Simulation summary

r2SCAN+rVV10 predicts that GaN in the flat-layer P6_3/mmc-type hexagonal structure (planarity imposed), 8.33% of cation sites occupied by Lu (pinned to the wurtzite polymorph's (0001) surface mesh, biaxial in-plane strain of +2%, cation disorder from a single Ga44Lu4N48 SQS) has a unit-cell volume per cation site of 22.70 Å^3, a lattice constant ratio (c/a) of 1.478 and a mean of the two in-plane normal stresses (positive in tension) of -8.6 GPa.
r2SCAN+rVV10 predicts that B1-phase ZnO with Na occupying 4.17% and Sc occupying 4.17% of cation sites (0 GPa, Zn44Na2Sc2O48 quasirandom supercell, single configuration) has a unit-cell volume per cation site of 19.49 Å^3.
r2SCAN+rVV10 predicts that the antipolar Pbca phase of ZrO2 with 6.25% Ge substitution on the cation sublattice (in-plane lattice fixed to the polar phase's (111) plane at 0% biaxial strain, most stable orientation of this phase, one Zr30Ge2O64 special quasirandom structure) has a unit-cell volume per cation site of 33.57 Å^3 and a mean of the two in-plane normal stresses (positive in tension) of 2.3 GPa.
r2SCAN+rVV10 gives wurtzite GaN with 33.3% La on the cation sublattice ((0001) epitaxial film, -1% biaxial strain, alloy modeled by one Ga32La16N48 SQS) a unit-cell volume per cation site of 27.84 Å^3, a lattice constant ratio (c/a) of 1.640, a mean u parameter of 0.3758 and a mean of the two in-plane normal stresses (positive in tension) of -1.9 GPa.
r2SCAN+rVV10 gives lanthanum-doped tetragonal Hf0.5Zr0.5O2 (space group P42/nmc) with La on 6.25% of its cation sites and compensating vacancies on 1.56% of its O sites (0 GPa, Hf15Zr15La2O63 quasirandom supercell, single configuration) (remark: the tetragonal cell is distorted, and is tetragonal only on average) a unit-cell volume per cation site of 34.01 Å^3.
r2SCAN+rVV10 gives O-deficient, Nd-doped monoclinic ZrO2 (P21/c), 6.25% of cation sites holding Nd and 1.56% of O sites empty for charge neutrality (in-plane lattice fixed to the polar phase's (111) plane at 0% biaxial strain, most stable orientation of this phase, one Zr30Nd2O63 special quasirandom structure) a unit-cell volume per cation site of 33.59 Å^3 and a mean of the two in-plane normal stresses (positive in tension) of -7.1 GPa.
r2SCAN+rVV10 predicts that gallium-doped zinc blende Al0.75Sc0.25N, 50 at.% on the cation sublattice (0 GPa, Ga24Sc12Al12N48 quasirandom supercell, single configuration) has a unit-cell volume per cation site of 23.58 Å^3.
r2SCAN+rVV10 gives Hf-doped rocksalt AlN with Hf on 6.25% of cation sites and charge-compensating cation vacancies on 2.08% (0 GPa, Al44Hf3N48 quasirandom supercell, single configuration) a unit-cell volume per cation site of 17.00 Å^3.
r2SCAN+rVV10 gives wurtzite GaN with Ca on 8.33% of the cation sites and Hf on 8.33% of the cation sites (stress-free, one quasi-random Ga40Ca4Hf4N48 cell, lowest unconstrained path found for polarization reversal in 48 formula units) a transition-state cell volume normalized per cation site of 24.55 Å^3, a c/a ratio at the transition state of 1.607 and a calculated energy band gap (at the transition state) of 2.0 eV.
r2SCAN+rVV10 gives HfO2, polar orthorhombic phase (Pca21) (film orientation (011), -2% biaxial strain, lowest unconstrained path located for switching 32 formula units) a transition-state cell volume normalized per cation site of 32.49 Å^3 and a calculated energy band gap (at the transition state) of 5.0 eV.
r2SCAN+rVV10 predicts that polar orthorhombic (Pca21) HfO2 with Ti on 6.25% of the cation sites (clamped to the polar phase's (111) plane at +1% biaxial strain, in its own lowest orientation, one quasi-random Hf30Ti2O64 cell) has a unit-cell volume per cation site of 33.21 Å^3 and a mean of the two in-plane normal stresses (positive in tension) of 3.2 GPa.
r2SCAN+rVV10 predicts that tantalum- and nitrogen-doped tetragonal HfO2 (space group P42/nmc) with Ta on 3.12% of the cation sites and N on 1.56% of the anion sites (0 GPa, Hf31TaO63N quasirandom supercell, single configuration) (remark: the tetragonal cell is distorted, and is tetragonal only on average; the atoms moved further after the cell was relaxed, which leaves some stress) has a unit-cell volume per cation site of 33.21 Å^3.